{"formula": "CH₄ adsorbed on monolayer WSe₂ (freestanding)", "case": "molecularly adsorbed at 0.66 per nm²", "xc": "r2SCAN+rVV10", "minimum nonbonded H(ads)···Se(surf) distance [Å]": 3.44, "maximum change in C–H bond length upon adsorption [Å]": 0.002}